Computed values

r2SCAN ΔSCF on r2SCAN+rVV10 geometries gives a surface Co atom (bonded to 9 Co, and to 2 N of the adsorbate; level with the adsorbate-free surface's top heavy atom) beside intact adsorbed N2O on clean Co(0001) (adsorbate coverage of 1.19 per nm²) (remark: its calibration, in a metal, may not carry over; at best metastable, as a reacted form is lower; about the mean of a spin-split line) a Co 2p3/2 core-level binding energy relative to E$_F$ (calibrated against one experimental peak) of 778.26 eV.